H out-diffusion at the Cu(100) surface, the most weakly bound atom of an adsorbed layer of 15.4 H atoms/nm² (9 per cell), with the others left on the surface, from its most stable site up to 2.15 Å deep to that on the surface; RPBE on rescaled rev-vdW-DF2 geometries (remark: not checked against measurements; a host atom moved far off its site; metastable, as a structure with another adatom moved lies lower; the saddle leads to a state with another adatom moved); overall ΔE‡ (no ZPE correction): 0.43 eV
inward diffusion of F at the Si/Ti-terminated Ti5Si3(0001) surface, 2.1 F atoms/nm², from its most stable site on the surface to that up to 2.15 Å deep; BEEF-vdW on rescaled rev-vdW-DF2 geometries (remark: not checked against measurements; not fully relaxed); overall ΔE‡ (no ZPE correction): 2.01 eV
hydroxylated bixbyite In2O3(111), with 3.4 bridging OH per nm², reaction O-H* + InEt2(hmds) → O-InEt2* + SiMe3(NHSiMe3) (first ligand exchange; hmds = bis(trimethylsilyl)amido), 1.78 nm² cell; rev-vdW-DF2//r2SCAN+rVV10 (remark: r2SCAN+rVV10 missed its lab check on barriers; the path ends above the lowest product, and the step's own rise may be far lower); overall activation energy, largest rise from any state to a later one, with desorption included: 1.48 eV
F out-diffusion at the Ru(10-11) surface, 1.5 F atoms/nm², from its most stable site 2.15 to 4.3 Å deep to that up to 2.15 Å deep; BEEF-vdW on rescaled rev-vdW-DF2 geometries (remark: not checked against measurements; metastable, as a structure with a displaced host atom lies lower; the saddle leads to a state with a displaced host atom); overall ΔE‡ (no ZPE correction): 0.54 eV
B diffusion away from the bulk at the Si-terminated NiSi2(111) surface, 2.0 B atoms/nm², from its most stable site up to 2.58 Å deep to that on the surface; r2SCAN+rVV10 on rescaled rev-vdW-DF2 geometries (remark: not checked against measurements; a host atom moved far off its site; metastable, as a structure with a displaced host atom lies lower; a lower route may have been missed; a lower minimum on the inner side makes the barrier from there higher; the saddle leads to a state with a displaced host atom); overall ΔE‡ (no ZPE correction): 0.44 eV
hydroxylated β-Ga2O3(010), with 5.8 terminal OH and 5.8 bridging OH per nm², reaction O-H* + O-Sn(NMe2)3* → (O)2Sn(NMe2)2* + HNMe2 (later ligand exchange; following O-H* + Sn(NMe2)4 → O-Sn(NMe2)3* + HNMe2; the grafted Sn is bonded to one O and one OH of the surface), 1.37 nm² cell; r2SCAN+rVV10 (remark: this method missed its lab check on barriers; a higher saddle may lie on the way; the path ends above the lowest product, and the step's own rise may be far lower); overall activation energy, largest rise from any state to a later one, with desorption included: 1.66 eV
hydroxylated monoclinic HfO2(001), with 7.6 bridging OH per nm², etch step *Hf + *OH + HF(g) + HF(g) → *Hf-F + HF(g) + H2O(g) (HF turning OH into H2O, with a second HF as the proton's relay), 1.06 nm² cell; ωB97M-V//r2SCAN+rVV10 (remark: not checked against measurements; a better way to the gas may need less; no saddle was found; the barrier from the intact adsorbed state is unknown); overall energy barrier, desorption included (largest energy rise from any state to any later state): 1.95 eV
indiffusion of atomic nitrogen at the aluminum/nickel-terminated NiAl(110) surface, the most weakly bound atom of an adsorbed layer of 5.7 N atoms/nm² (4 per cell), with the others left on the surface, from its most stable site on the surface to that up to 2.15 Å deep; r2SCAN+rVV10 on rescaled rev-vdW-DF2 geometries (remark: not checked against measurements); overall ΔE‡ (no ZPE correction): 1.41 eV